Simulation summary

Within DFT (r2SCAN), rhombohedral Zr4SiN5 (#166) is found to have an atomic volume of 11.3 Å3/atom. Sn3Br4I2 (P-3m1) was studied in MGGAC, where its theoretical Eg equals 2.37 eV. tetragonal Co2Ag2Ni (#107) was studied in PET-OMat-S (machine-learned potential) (remark: without LO-TO splitting), where its maximum zone-center phonon frequency (no LO-TO splitting) equals 243 cm-1. Within DFT (PBEsol), Na3TaSe4 (I-42m) is found to have an electron effective mass of 0.96 mₑ. Within DFT (PBEsol), monoclinic ZrPd2NiSi4 (#6) ((100) plane strained biaxially by +2.25%) is found to have an atomic volume of 14.7 Å3/atom. Within PET-MAD-S 1.6+D3(BJ) (machine-learned potential), tetragonal In7GaSb8 (#115) (-1.6% [110] uniaxial strain) is found to have an atomic volume of 33.5 Å3/atom. BaCaMnCoO5 (I4/mmm) was studied in DFT (r2SCAN), where its total magnetic moment per atom equals 0.78 Bohr magnetons per atom. C15 ScAl2 was studied in DFT (PBEsol), where its atomic volume equals 17.8 Å3/atom. tetragonal Pd6CdSb (#123) was studied in DFT (r2SCAN), where its ΔHf equals -0.36 eV per atom. Within DFT (PBEsol), triclinic BaAg2GeSSe3 (#1) is found to have a ΔHf of -0.72 eV per atom. monoclinic ScTaO4 (#4) (+3% [100]/[010] shear strain) was studied in DFT (r2SCAN), where its mean nearest-neighbour (NN) spacing equals 2.014 Å, its shortest bond length from O to its first coordination sphere equals 1.933 Å and its d_max from O to its first coordination shell equals 2.322 Å. hexagonal Ta5Sb (#189) was studied in DFT (PBEsol) (remark: without LO-TO splitting), where its maximum zone-center phonon frequency (no LO-TO splitting) equals 186 cm-1.